Computed values

At the GGA-PBEsol level, rhombohedral SrAg₂Al intermetallic [R3m] shows a calculated band gap of 0.00 eV. At the HSE06 level, orthorhombic ordered Al₀.₅Ga₀.₅Sb₀.₂₅As₀.₇₅ [Pmm2] (+0.75% biaxial strain in the (001) plane) shows a calculated band gap of 1.21 eV. According to rev-vdW-DF2, hexagonal RbCd₅ intermetallic [P6/mmm] (on the lattice of RbAu5) has a calculated band gap of 0.00 eV. At the HSE06+D3 level, orthorhombic aluminum sulfide (AlS) [Fmm2] shows a calculated band gap of 2.29 eV. According to HSE06, NaLiTe [Pnma] has a calculated band gap of 3.16 eV. At the HSE06 level, triclinic ordered CuAlTe₀.₅Se₀.₅S [P1] shows a calculated band gap of 2.36 eV. At the HSE12+SOC level, tetragonal lanthanum rhodium copper carbide (La₂RhCuC) [P4/mmm] shows a calculated band gap of 0.00 eV. According to HSE06, tetragonal MgAg₂GeSe₄ [I4̄] has a calculated band gap of 1.58 eV. At the r²SCAN0 level, trigonal Al₃As₂Sb [P3m1] shows a calculated band gap of 2.20 eV. According to HSE06, triclinic ordered ZrTa₀.₅Nb₂.₅Se₆ [P1] has a calculated band gap of 1.03 eV. At the HSE06 level, hexagonal molybdenum boride (MoB₄) [P6₃/mmc] shows a calculated band gap of 0.00 eV. According to M08-SO, tetragonal NaLiCdTiO₄ [I4̄] (-3% biaxial strain in the (001) plane) has a calculated band gap of 6.93 eV.